First-principles data

Compound	Space group	Case	Method	Remark	Result
clean monoclinic HfO2(001) surface	-	C atom (bonded to O and Co, and to O of the surface; one of 2 alike) of intact adsorbed CoCp(CO)2, coverage 0.95 per nm²	r2SCAN on r2SCAN+rVV10 geometries	the surface is metastable, as it has a lower form; a bond of the surface opens	net Bader charge of the carbon atom in the ground state 1.19 e; initial-state ΔBE(C 1s) range across like atoms (max − min) 0.11 eV
4H-silicon carbide	P6_3mc	Be-on-C substitution, 4H polytype, charge -2, on the C site with 4 Si at 1.89 Å, atom: C with 4 Si at 1.84 to 1.91 Å, 3.1 Å from the defect	r²SCAN	metastable, as the same atoms form a lower defect	net Bader charge on C in the ground state -2.75 e; Δq_Bader(C) relative to the pristine bulk -0.02 e